{"formula": "La2IrGe", "sg": "P2_1/m", "xc": "r2SCAN meta-GGA", "calculated density [g/cm³]": 8.69, "decomposition energy (negative if stable) [meV/atom]": 61, "cohesive energy [eV atom⁻¹]": 5.57, "density of states at the Fermi level [per eV per atom]": 0.80}
{"formula": "rhombohedral diantimony triselenide", "xc": "r2SCAN+rVV10", "calculated density [g/cm³]": 5.87, "decomposition energy (negative if stable) [meV/atom]": 17, "cohesive energy [eV atom⁻¹]": 3.01, "experiment": "Sb2Se3 (Pnma): cohesive energy = 2.82 eV per atom (heats of formation); Sb2Se3 (orthorhombic, Pnma): density = 5.81 g/cm³ (298 K)"}
{"formula": "PbYCuS3", "sg": "Pnma", "xc": "r2SCAN meta-GGA", "calculated density [g/cm³]": 5.79, "decomposition energy (negative if stable) [meV/atom]": -17, "cohesive energy [eV atom⁻¹]": 4.59, "experiment": "PbYCuS3 (orthorhombic): density = 5.818 g/cm³ (calculated from X-ray cell)"}
{"formula": "Ca4Cu3Al", "sg": "Pmm2", "xc": "r2SCAN meta-GGA", "calculated density [g/cm³]": 3.15, "decomposition energy (negative if stable) [meV/atom]": 55, "cohesive energy [eV atom⁻¹]": 3.07, "density of states at the Fermi level [per eV per atom]": 0.62}